Computed values

## La4YLuO9 (Cm), +1% biaxial strain in the (100) plane
MACE-MPA-0 (machine-learned potential) results
volume: 16 Å3/atom

## Ti3S2 (R32)
DFT-PBE results
volume: 17 Å3/atom

## MnSe (F$\bar{4}$3m), moments aligned ferromagnetically
DFT (LDA) results
remark: doubtful
density of states within about 0.4 eV of the Fermi energy: 0.876 states/eV per atom

## Pt5InP (P4/mmm), +1% biaxial strain in the (110) plane
WC results
density of states within about 0.2 eV of the Fermi energy: 0.210 states/eV per atom

## ordered CdS$_{0.5}$Se$_{0.5}$ (R3m)
optB86b-vdW+U results
harmonic mean of the directional hole effective masses: 0.185 m₀

## CdI$_2$, isolated sheet, under an in-plane biaxial strain of +0.8%
MS2 results
EA: 3.7 eV

## SnO, isolated sheet
DFT-PBEsol results
theoretical bandgap energy: 3.0 eV

## ordered Hf$_{0.25}$Zr$_{0.25}$Ti$_{0.5}$O$_2$ (C222)
DFT-PBE results
volume: 13 Å3/atom